Computed values

bare Ru(0001), reaction [C3H7O]* + Hf(NMe2)4 → NMe2* + [C3H7O]Hf(NMe2)3 (Hf(NMe2)4 = tetrakis(dimethylamido)hafnium) at a full inhibitor layer of isopropanol (bound by iPrOH → C3H7O* + ½ H2; 3.8 per nm²), 1.57 nm² cell, gas at 10 Pa by transition-state theory on optB88-vdW//r2SCAN+rVV10 (remark: not checked against measurements; from a constrained structure, not a true saddle; the top may be a constrained point on the way into the layer; with estimated vibrations) => log10 of the rate constant of the reaction from the adsorbed state in s⁻¹ (250 °C) -3.2
a-In–Ga–Zn–O with cation ratio In:Ga:Zn = 10:1:1, In atom (bonded to 5 O; 3.61 Å from the defect) at an O vacancy holding one H (charge +1; as H on metal; the missing O was bonded to 3 In; nearest metals In at 1.8 Å, In at 2.2 Å, In at 2.3 Å, In at 3.2 Å and In at 3.6 Å) by LAK on r2SCAN geometries (remark: such values missed their lab check, which had only other elements; a learned potential made the glass) => quadrupole coupling C_Q of ¹¹⁵In -242 MHz
(0001) face of 4H-SiC with a single OH on every outermost silicon, reaction O-H* + RuO4 → O-RuO3(OH)*, 0.98 nm² supercell by r2SCAN+rVV10 (remark: on the hexagonally stacked one of this polytype's two terraces) => H-O distance at the transition state (a bond that the reaction forms) 1.19 Å, Ru-O distance at the transition state (a bond that the reaction forms) 2.22 Å, O-H distance at the transition state (a bond that the reaction breaks) 1.20 Å, lower bound on the transition state's imaginary frequency 689 cm-1, zero-point correction to the transition-state energy (relative to the separated reactants) -0.13 eV
the reaction SiH2F* → SiH2* + F* on Si-terminated hexagonal MoSi2(10-11) by optB88-vdW//rev-vdW-DF2 (remark: not checked against measurements; the surface itself rearranges; a pose with a barely broken bond is lower) => reaction energy (each species adsorbed separately) -0.14 eV
YAgSn (P6_3mc), r2SCAN lattice parameters and atomic positions by r2SCAN + SOC => ballistic conductance per area (across the (0001) plane) 0.0620 ×10¹⁵ S/m², ballistic conductance per area (across the (10-10) plane) 0.0991 ×10¹⁵ S/m², ballistic conductance per area (across the (11-20) plane) 0.102 ×10¹⁵ S/m², ballistic conductance per area (across the (10-11) plane) 0.0930 ×10¹⁵ S/m²
first saddle point on the reaction path for Si–O bond rupture by HF in water-solvated Si(OSiH3)2F-OSiH3 (cluster model for SiO2), 3 further explicit waters, etchant at 1 mol/L, associative path; at this point: Si-F forms and H transfer by B3LYP-D4/C-PCM => Si-O distance (bond to the leaving group) 1.632 Å, magnitude of the imaginary frequency 123 cm-1, Si-F distance (forming bond) 2.151 Å, angle between the forming bond and the bond to the leaving group 83 degrees
amorphous In-Ga-Zn oxide (In:Ga:Zn = 1:3:6), Ga atom (bonded to 4 O; 2.88 Å from the defect) at an O vacancy holding one H (charge +1; as H on metal; the missing O was bonded to 1 Ga and 3 Zn; nearest metals Zn at 1.7 Å, Zn at 1.9 Å, Zn at 2.2 Å, Ga at 2.9 Å and Zn at 2.9 Å) by LAK on r2SCAN geometries (remark: such values missed their lab check; a learned potential made the glass) => quadrupole coupling C_Q of ⁷¹Ga 38.1 MHz
PH3 adsorbed on the (111) facet of NiSi2 with Si as the terminating layer by rev-vdW-DF2 (remark: this method missed its lab check) => adsorption energy (negative if bound) -0.39 eV
the reaction Al(C2H5)(Cp)* → Al(Cp)* + C2H5* on Al-terminated γ-TiAl(110) by optB88-vdW//rev-vdW-DF2 (remark: the same calculation in rev-vdW-DF2 missed its lab check; the saddle has no imaginary mode on a rigid slab) => activation barrier from the adsorbed reactant 0.02 eV
SiH2Cl2 adsorbate on Mo(110) by detailed balance with unit sticking on RPBE//rev-vdW-DF2 (remark: the same calculation in rev-vdW-DF2 missed its lab check on binding energies; some starts fell apart, so it may be short-lived) => log10 of the desorption rate constant in s⁻¹ (200 °C) -0.8, log10 of the desorption rate constant in s⁻¹ (300 °C) 2.2, log10 of the desorption rate constant in s⁻¹ (400 °C) 4.3
an isolated pair of neutral Ne and Pb atoms, lowest electronic state found, relative to the separate atoms by scalar-relativistic LDA (remark: not checked against measurements; lacks spin-orbit coupling, which matters here) => interaction energy (2.6 Å apart) -0.055 eV, interaction energy (2.8 Å apart) -0.079 eV
SiCl3CH3* → CH3* + SiCl3* reaction on silicon-terminated PtSi(011) (axes b < a < c) by harmonic transition-state theory on optB88-vdW//rev-vdW-DF2 (remark: the same calculation in rev-vdW-DF2 missed its lab check on barriers) => log10 of the forward rate constant in s⁻¹ (200 °C) -5.9, log10 of the forward rate constant in s⁻¹ (300 °C) -2.8, log10 of the forward rate constant in s⁻¹ (400 °C) -0.5, log10 of the backward rate constant in s⁻¹ (300 °C, per site at unit coverages) -13.2, log10 of the reaction probability per collision from the gas (300 °C) -14.6
Si(100)-2×1 surface saturated with H–Si–Si–OH dimers, all oriented the same way within a row, C atom (in C7H6O; bonded to H, O and C, and to Si of the surface) of reacted benzaldehyde (inserted into a surface Si-Si bond), surface coverage 0.85 nm⁻² by r2SCAN on r2SCAN+rVV10 geometries (remark: other products may be lower) => Bader charge of C (ground state) -0.11 e, Bader charge of C (with the core hole, counting its charge) -0.83 e, adsorbate's gain of Bader electrons with the core hole (which overstates the charge transfer) 0.34
t-ZrO2 (112) slab in vacuum (P42/nmc, 8 cation layers), indexing cell 3.6 × 3.6 × 5.2 Å, biaxial strain: -3%, adsorbates: none by r2SCAN+rVV10 (remark: not checked against measurements) => in-plane stress along the cell's 4.93 Å edge (of the equally strained bulk crystal, positive if tensile) -15.00 GPa, in-plane stress perpendicular to the cell's 4.93 Å edge (of the equally strained bulk crystal, positive if tensile) -5.70 GPa, in-plane shear stress magnitude along the cell's 4.93 Å edge (of the equally strained bulk crystal) 0.02 GPa
monoclinic hafnium oxide (P2_1/c), F_O, defect charge +1, O site with CN = 3, C1 point symmetry by PBEsol at r2SCAN's lattice => mean distance from F to 2 Hf neighbours (for the defect's F) 2.169 Å
gaseous Mo(MeCp)(CO)2, name: dicarbonyl(methylcyclopentadienyl)molybdenum by ωB97M-V//ωB97X-D3(BJ) => change in the anion's energy on relaxing from the neutral's geometry -0.19 eV
gas-phase reaction Sn(NMe2)4 + HF → SnF(NMe2)3 + HNMe2 by ωB97M-V//PBE0-D3(BJ) (remark: not checked against measurements; the reactants first form a complex; the barrier from the reactants' complex may be much higher) => activation enthalpy at 298 K (one step, from separated reactants) -55.1 kJ/mol, Gibbs energy of activation at 298 K and 1 bar (one step, from separated reactants) -14 kJ/mol, Gibbs energy of activation at 500 K and 1 bar (one step, from separated reactants) 14 kJ/mol, Gibbs energy of activation at 700 K and 1 bar (one step, from separated reactants) 42 kJ/mol
W (110), bare, reaction Mo(NtBu)2(NMe2)2 → Mo(NtBu)2(NMe2)* + NMe2* (Mo(NtBu)2(NMe2)2 = bis(tert-butylimido)bis(dimethylamido)molybdenum) at a full inhibitor layer of pyridine (bound by pyridine → C5H4N* + ½ H2; 4.7 per nm²), 1.48 nm² supercell by rev-vdW-DF2//r2SCAN+rVV10 (remark: not checked against measurements; a structure isn't fully relaxed; from a constrained structure, not a true saddle) => transition-state energy (relative to the separated reactants) 6.78 eV, activation barrier (from the adsorbed state) 7.40 eV, shift of the transition-state energy by the inhibitor (inhibited less uninhibited surface, each at its best site) 11.52 eV
gaseous SnH(NMe2), name: (dimethylamido)hydridotin by ωB97M-V without VV10//ωB97X-D3(BJ) (remark: not checked against measurements) => mean static electronic polarizability 12.4 Å³
AlMe2Cl adsorbed on amorphous Al2O3 with 7.2 F per nm², undissociated, 0.90 molecules/nm² by r2SCAN+rVV10 (remark: one small patch, and a learned potential made the glass; the surface is metastable, as it has a lower form; a bond of the surface opens) => net Bader charge on the adsorbate 0.07 e, vacuum level shift on adsorption -0.12 eV
hafnium silicate (I4_1/amd), La_Hf by HSE06 (remark: may be too deep; may be too shallow; less sure for a partly filled d or f shell; the host's gap may be too narrow; not checked against measurements) => transition level above valence band (0/-1) 0.43 eV, transition level below conduction band (0/-1) 6.78 eV
O⁻ production by DEA to gas-phase WOF4(AsH3) with WF4(AsH3) as the neutral fragment by PBE0-D3(BJ)//ωB97X-D3(BJ) (remark: not checked against measurements) => thermochemical threshold energy at 0 K 5.63 eV
atomic Si adsorbed on Si-terminated CoSi2(111) precovered with 16.1 Si per nm², surface cell area 1.49 nm² by r2SCAN+rVV10//rev-vdW-DF2 (remark: the same calculation in rev-vdW-DF2 missed its lab check on clean surfaces; the clean surface's cell may differ in width) => change in adsorption energy from the clean surface (positive if weaker) 0.51 eV
ZnInGaO4 (R3m), Ca on Zn's site, ordered model, neutral, 1e20 defects/cm³, 300 K, relaxation-time approximation by HSE06 (partly with r2SCAN force constants) + T-matrix and Boltzmann transport (remark: the same calculation in r2SCAN missed its lab check; the real, disordered material conducts heat much less well) => phonon frequency (below which 50% of the heat is carried) 1.7 THz, phonon mean free path (below which 50% of the heat is carried) 170 nm
bare tungsten(110) versus amorphous SiO2, OH coverage 4.1 nm⁻², initial uptake of triethylaluminium after the inhibitor (dimethylamino)trimethylsilane (100 Pa; a layer with a one-molecule gap in each cell wherever it stays), partial pressure of the precursor: 10 Pa by transition-state theory on r2SCAN+rVV10 (no better than guessing on published processes) (remark: this method missed its lab check on sticking probabilities; first steps on ideal surfaces, not a film's selectivity; one patch of a glass that a learned potential made; the slab has a lower form; this approach missed its lab check on selectivity; uptake on SiO2 may be too high; uptake on W(110) may be too high) => log10 of the uptake rate on W(110) over that on SiO2 (150 °C) 1.7, log10 of the uptake rate on W(110) over that on SiO2 (250 °C) 2.6
Ge in place of one Cu atom 3.6 Å below the Cu(100) surface by rev-vdW-DF2 => height of Ge above the clean surface's top atoms -3.53 Å, displacement of Ge from the lattice site 0.03 Å, distance from Ge to the nearest Cu 2.57 Å, Bader charge of Ge 0.03 e, largest displacement of a host atom 0.08 Å
the reaction NH2* + O* → NH* + OH* on Ru/Si-terminated CsCl-type RuSi(110) by optB88-vdW//rev-vdW-DF2 (remark: the same calculation in rev-vdW-DF2 missed its lab check; a lower minimum lies just before the saddle) => activation barrier from the separately adsorbed reactants 0.80 eV
isolated neutral Sr–Xe atom pair, lowest state found, E(AB) − E(A) − E(B) by scalar-relativistic PBE0 (remark: not checked against measurements) => interaction energy (3.75 Å apart) 0.126 eV, interaction energy (4 Å apart) 0.068 eV, interaction energy (4.4 Å apart) 0.017 eV
LaAuSb (P6_3/mmc), r2SCAN lattice parameters and atomic positions by LAK + Boltzmann transport with a constant mean free path (remark: the same calculation in r2SCAN missed its lab check; without dispersion, so weakly bound layers or chains may lie too far apart; its Fermi surface is small, so slight doping could change this greatly) => ordinary weak-field Hall coefficient at 295 K (negative if electron-like) (field along a) 16.7 ×10⁻¹⁰ m³/C, ordinary weak-field Hall coefficient at 295 K (negative if electron-like) (field along c) 185 ×10⁻¹⁰ m³/C, ordinary weak-field Hall coefficient at 295 K (negative if electron-like) (averaged over directions) 72.8 ×10⁻¹⁰ m³/C
isolated Au atom on suspended defect-free graphene, strained 2% biaxially in tension by HSE06+rVV10 on r2SCAN+rVV10 geometries (remark: not checked against measurements) => barrier to pass through the sheet from where it lands 10.74 eV
initially bare cubic TaN(100), after adsorbing 2.6 F per nm², 0.77 nm² cell by r2SCAN+rVV10 (remark: from a provisional projection; the starting surface has a lower form) => mean ICOHP of the intact back bonds to N before the modification (surface Ta bonded to 1 F of the added atoms) -4.08 eV, mean ICOHP of the intact back bonds to N after the modification (surface Ta bonded to 1 F of the added atoms) -3.69 eV
a-In–Ga–Zn–O with cation ratio In:Ga:Zn = 4:1:1, O atom (bonded to 2 In, 1 Ga and 1 Zn; 3.92 Å from the defect) at interstitial H (charge +1; as a hydroxyl; nearest metals Zn at 2.4 Å, In at 2.5 Å, In at 2.6 Å, In at 2.7 Å and In at 2.7 Å) by LAK on r2SCAN geometries (remark: such values missed their lab check; a learned potential made the glass) => quadrupole coupling C_Q of ¹⁷O 1.77 MHz